MgI<sub>2</sub>/PbBi<sub>2</sub>Te<sub>4</sub> bilayer
functional: r²SCAN+rVV10 with HSE06 band edges
remark: this method failed a lab check: barrier for holes
valence band offset of PbBi<sub>2</sub>Te<sub>4</sub> with respect to MgI<sub>2</sub>: 1.23 eV

SrInGe (space group P4/nmm, No. 129)
functional: r²SCAN
calculated VBM–CBM gap: 0.0 eV